compound & space group & functional & result \\
\hline
cubic Ca12Be17O29 & F-43m & hybrid DFT (HSE06) & calculated direct band gap 3.40 eV \\
Bi8Al2CrSi9O36 & Pm & DFT (r2SCAN) & bulk modulus B 57 GPa \\
Cu3Ta7O19 & P63/m & DFT (PBEsol) & net magnetization 0.00 μ_B/atom \\
monoclinic RbZr10O4N8 & P21/m & DFT (r2SCAN) & net magnetization 0.00 μ_B/atom \\
triclinic Zn3Mn2Ta6O20 & P1 & r²SCAN+U & E_form -2.75 eV atom⁻¹ \\
pyrochlore Ca2Ru2O7 & - & hybrid DFT (HSE06) & calculated electronic band gap 0.84 eV \\
monoclinic GaSe & C2/m & vdW-DF-cx & net magnetization 0.00 μ_B/atom \\
KSiTe2 & Fmm2 & DFT (r2SCAN) & modulus of rigidity (G) 7 GPa; elastic modulus (E) 16 GPa \\